Simulation summary

DFT-r2SCAN gives FeCrNb2 (space group P4/mmm, tetragonal) a mean imaginary dielectric constant ε₂ due to interband transitions at wavelengths of 800 to 2500 nm of 40. DFT-r2SCAN gives AlRu2Y2 (space group C2/c, monoclinic) a mean imaginary dielectric constant ε₂ due to interband transitions at wavelengths of 800 to 2500 nm of 34. DFT-r2SCAN gives ScCu8Au3 (space group P3m1) a mean imaginary dielectric constant ε₂ due to interband transitions at wavelengths of 800 to 2500 nm of 59. DFT-r2SCAN gives Sc10Ge3Sb3 (space group P-62m, hexagonal) a mean imaginary dielectric constant ε₂ due to interband transitions at wavelengths of 800 to 2500 nm of 21. DFT-r2SCAN gives Y4C2F (space group Imma, orthorhombic) a mean imaginary dielectric constant ε₂ due to interband transitions at wavelengths of 800 to 2500 nm of 8.3. DFT-r2SCAN predicts that Pd4S (space group P-421c, tetragonal) has a mean imaginary dielectric constant ε₂ due to interband transitions at wavelengths of 800 to 2500 nm of 40. DFT-r2SCAN predicts that Cd3OsSc4 (space group P4/mmm, tetragonal) has a mean imaginary dielectric constant ε₂ due to interband transitions at wavelengths of 800 to 2500 nm of 15. DFT-r2SCAN gives Zr4HfSc (space group Immm, orthorhombic) a mean imaginary dielectric constant ε₂ due to interband transitions at wavelengths of 800 to 2500 nm of 44. DFT-r2SCAN gives Rh4BaB4 (space group P42/n, tetragonal) a mean imaginary dielectric constant ε₂ due to interband transitions at wavelengths of 800 to 2500 nm of 24. DFT-r2SCAN gives AlGaCuTi (space group Pmmm, orthorhombic) a mean imaginary dielectric constant ε₂ due to interband transitions at wavelengths of 800 to 2500 nm of 21. DFT-r2SCAN predicts that IrRu2LaB2 (space group Cmmm, orthorhombic) has a mean imaginary dielectric constant ε₂ due to interband transitions at wavelengths of 800 to 2500 nm of 28. r2SCAN+rVV10 predicts that ZnY3C3 (space group Pmma, orthorhombic) has a mean imaginary dielectric constant ε₂ due to interband transitions at wavelengths of 800 to 2500 nm of 19.